R-type MoS$_{2}$ homobilayer with AbA AbA stacking, biaxially strained by +1%, stacking written from the bottom layer up, anion sites capitalized by optB86b-vdW (remark: not checked against measurements; sensitive to the choice of valence shells) -> energy relative to AbA BcB stacking 71.68 meV per unit cell, interlayer spacing between the facing atomic planes 3.639 Å
parallel-stacked bilayer WSe$_{2}$ at the midpoint of the sliding path from AbA BcB to AbA CaC, biaxially strained by -4%, stacking written from the bottom layer up, anion sites capitalized by rev-vdW-DF2 (remark: not checked against measurements; sensitive to the choice of valence shells) -> energy relative to AbA BcB stacking 13.59 meV per unit cell, interlayer spacing between the facing atomic planes 3.354 Å
bilayer of MoSSe (S-Mo-Se from the bottom) on WSe2 in AbA AbA stacking, bottom-up stacking notation, uppercase anions, strained into a commensurate 1×1 cell by rev-vdW-DF2 (remark: not checked against measurements; sensitive to the choice of valence shells) -> energy relative to AbA BcB stacking 81.15 meV per unit cell, interlayer spacing between the facing atomic planes 3.695 Å